Calculated properties

Bi4Se3Te3 in Cm, monoclinic, neutral Te-on-Bi antisite (TeBi) (site 3 of 4), 30 atoms per supercell, pure elements as reference; LDA (remark: doubtful: it includes the strain energy of another functional's geometry); defect formation enthalpy ΔHf: 1.21 eV
ZrHfSSe3 in P3m1, trigonal, neutral Se-on-S antisite (SeS), biaxially strained by +0.75% in the (0001) plane, supercell of 24 atoms, pure-element chemical potentials; PBE+D3(BJ); defect formation enthalpy ΔHf: 0.49 eV
phenacite-type germanium(IV) nitride, neutral N monovacancy (VN) (site 1 of 2), supercell size: 28 atoms, chemical potential limit: N-rich; LDA (remark: doubtful: it includes the strain energy of another functional's geometry); defect formation enthalpy ΔHf: 3.45 eV
zinc-blende indium(III) phosphide in F-43m, cubic, neutral In monovacancy (VIn), supercell size: 32 atoms, chemical potential limit: In-rich; PBE+D4 (remark: doubtful: it includes the strain energy of another functional's geometry); defect formation enthalpy ΔHf: 4.55 eV
Al2GaN3 in P3m1, trigonal, neutral Ga-on-Al antisite (GaAl) (site 3 of 4), 48 atoms per supercell, pure elements as reference; PBE; defect formation enthalpy ΔHf: 1.91 eV
Hf2Ta3C5 in C2/m, neutral Ta vacancy (site 1 of 2), 30-atom cell, from the pure elements; PBE (remark: doubtful: it includes the strain energy of another functional's geometry); defect formation enthalpy ΔHf: 6.90 eV
graphite (carbon) in P6_3/mmc, hexagonal, neutral interstitial F atom (F_i), 48 atoms per supercell, pure elements as reference; rev-vdW-DF2; defect formation enthalpy ΔHf: 0.49 eV
TiMoAl6 in C2/m, neutral Mo-on-Al antisite (next to 8 Al, 2 Mo and 2 Ti), 24-atom cell, from the pure elements; rev-vdW-DF2 (remark: doubtful: it includes the strain energy of another functional's geometry); defect formation enthalpy ΔHf: 1.43 eV
CoPdTe4 in P2/m, neutral Co vacancy, 24-atom cell, from the pure elements; PBEsol (remark: doubtful: it includes the strain energy of another functional's geometry); defect formation enthalpy ΔHf: 0.72 eV
W3TaS6Te2 in P3m1, trigonal, neutral Te monovacancy (VTe) (next to 3 W), 36 atoms per supercell, pure elements as reference; PBE+D3(BJ); defect formation enthalpy ΔHf: 1.54 eV
Cd6S5Se in P3m1, trigonal, neutral S monovacancy (VS) (site 1 of 5), 36 atoms per supercell, pure elements as reference; MACE-MPA-0 (machine-learned potential); defect formation enthalpy ΔHf: 2.81 eV
GeSi3O8 in Cmmm, orthorhombic, neutral Ge-on-Si antisite (GeSi) (site 1 of 2), 24 atoms per supercell, pure elements as reference; PBEsol+D3(BJ) (remark: doubtful: it includes the strain energy of another functional's geometry); defect formation enthalpy ΔHf: 2.93 eV